Simulation summary

Task: estimate the transition-state theory on rev-vdW-DF2//r²SCAN+rVV10 result for the reaction MoOCl4 → MoOCl3* + Cl* on clean Cu(100) surface (1.01 nm² cell, gas at 10 Pa) (remark: this method missed its lab check on sticking probabilities; an upper limit; no saddle was found).
Answer: log10 of the reaction probability per collision (250 °C) 0.0

Task: estimate the optB88-vdW//rev-vdW-DF2 result for CH₃CH₂CH₂CH₂(ads) on Al₃Ti(110) with Al termination (remark: the same calculation in rev-vdW-DF2 missed its lab check).
Answer: formation energy (against CH4(g) and H2(g)) 2.20 eV

Q: What does PBEsol on r²SCAN+rVV10 geometries give for rutile TiO₂ with 1 Mg substituting for Ti and 1 Mg interstitial per 8 formula units (lowest arrangement found, stress-free, space group P1, the ideal rutile cell's axes a ≤ b) (remark: not checked against measurements)?
A: The mean Born effective charge of Ti along a is 4.96 e, the mean Born effective charge of Ti along b is 4.91 e, the mean Born effective charge of Ti along c is 6.34 e, the mean Born effective charge of Mg along a is 2.51 e, the mean Born effective charge of Mg along b is 2.14 e and the mean Born effective charge of Mg along c is 2.31 e.

Q: What does HSE06 give for Rh on Ge's site in diamond-cubic Ge [Fd-3m] (charge -1) (remark: rough, as its electronic state depends on the k-points; rough, as an atom is too loosely held to be harmonic; the force constants are rough)?
A: The on-site force constant of Rh (softest direction) is 12.9 eV/Å², the on-site force constant of Rh (intermediate direction) is 13.0 eV/Å² and the on-site force constant of Rh (stiffest direction) is 18.8 eV/Å².

Q: What does PBEsol (partly with r²SCAN force constants) + T-matrix give for a nickel atom occupying a boron lattice site in cubic boron arsenide [#216] (charge -1, 2 unpaired electrons) (remark: not checked against measurements; leaves out scattering by the defect's spin or reorientation; from a small supercell, whose images affect the defect strongly; sensitive to a small gap between the defect's levels)?
A: The resonant phonon-scattering frequency is 1.8 THz.

Q: What does DD-RSH-CAM give for a rhodium atom occupying an indium lattice site in rhombohedral ZnInGaO₄ (indium gallium zinc oxide) [#160]?
A: The distance from the Rh atom to its nearest neighbour, O (charge 0) is 2.07 Å and the displacement of the Rh atom from the lattice site (charge 0) is 0.01 Å.

Task: estimate the ωB97M-V//r²SCAN+rVV10 result for the reaction Hf(NMe2)4 → Hf(NMe2)3* + NMe2* (Hf(NMe2)4 = tetrakis(dimethylamido)hafnium) on clean, unfunctionalized surface of amorphous HfO₂ (1.19 nm² cell) (remark: r2SCAN+rVV10 missed its lab check on barriers; one patch of a glass that a learned potential made; other bonds change too; the adsorbed molecule has a nearly broken bond).
Answer: activation barrier (from the adsorbed state) 0.38 eV

Task: estimate the ωB97X-D3(BJ) result for gaseous ZnEt2(NCMe)⁻ (doublet, anion of: (acetonitrile)diethylzinc) (remark: the ion is at best metastable).
Answer: zero-point energy 4.680 eV

Q: What does RPBE//rev-vdW-DF2 give for SiBr₂ bound to the Si-terminated (210) face of TiSi (unit cell with b < c < a) (remark: the same calculation in rev-vdW-DF2 missed its lab check)?
A: The adsorption energy (negative if bound) is -1.63 eV and the formation energy (against HBr(g), SiH4(g) and H2(g)) is -1.76 eV.

Task: estimate the rev-vdW-DF2 result for an ordered monolayer of the alkene C8H8 (Si-H* + R-CH=CH2 → Si-CH2CH2R*, R = phenyl) on H-passivated Si(111) surface with one H per top-layer Si (remark: not checked against measurements; a small difference, which magnifies errors).
Answer: reaction energy per added molecule (on going from 3.13 to 3.91 per nm², negative if favourable) -2.1 eV and reaction energy per added molecule (on going from 3.91 to 5.21 per nm², negative if favourable) -0.5 eV

Q: What does rev-vdW-DF2 give for the sublimation 1/2 Ga2(OtBu)2(Me)2Cl2(s) → GaC5ClH12O(g) (molecular crystal, space group P21/c, 2 formula units per primitive cell) (remark: this method missed its lab check on differences between like compounds; this functional's sublimation energies depend on the pseudopotentials)?
A: The static sublimation energy (no vibrations) is 151.1 kJ/mol and the sublimation enthalpy at 298 K (estimated as the static energy minus 2RT) is 146.1 kJ/mol.

Q: What does HSE06 give for orthorhombic Sr₃Al₂Ge₂ [#71] (r2SCAN structure, axes a < b < c)?
A: The ballistic conductance per area (across the (001) plane) is 0.0461 ×10¹⁵ S/m², the ballistic conductance per area (across the (100) plane) is 0.227 ×10¹⁵ S/m², the ballistic conductance per area (across the (010) plane) is 0.183 ×10¹⁵ S/m², the ballistic conductance per area (across the (110) plane) is 0.221 ×10¹⁵ S/m², the ballistic conductance per area (across the (101) plane) is 0.222 ×10¹⁵ S/m² and the ballistic conductance per area (across the (011) plane) is 0.179 ×10¹⁵ S/m².

Q: What does DD-PBE0 on r²SCAN+rVV10 geometries give for an anatase cell of 8 TiO₂ units with 7 of its titanium atoms replaced by tin (one quasi-random cell, stress-free, space group P-42m) (remark: not checked against measurements)?
A: The theoretical band gap is 4.26 eV.

Q: What does HSE06 on r²SCAN+rVV10 geometries give for a heterobilayer of GaS stacked on polar α-In₂Se₃ (2×2 on √3×√3 cells, rotated by 30°, the polar layer strained to fit, the polar layer's dipole towards GaS, which lies on its fourfold side) (remark: not checked against measurements)?
A: The conduction band offset (GaS's edge minus the polar layer's) is 0.669 eV and the conduction band edge of GaS relative to the vacuum below the polar layer is -4.939 eV.

Q: What does PBE0-D3(BJ)//ωB97X-D3(BJ) give for Cl atom elimination from AlCl₂(OSiH₃) upon gas-phase electron capture to leave the AlCl(OSiH₃)⁻ anion (remark: not checked against measurements)?
A: The thermochemical threshold energy at 0 K is 2.83 eV.

Q: What does rev-vdW-DF2//r²SCAN+rVV10 give for trichloro(cyclopentadienyl)hafnium adsorbed on Cu₂O(100) with bridging OH at an areal density of 5.6/nm², standing in for copper's native oxide (1.43 nm² cell) (remark: not checked against measurements; includes a rearrangement of the surface)?
A: The molecular adsorption energy (negative if bound) is -1.06 eV.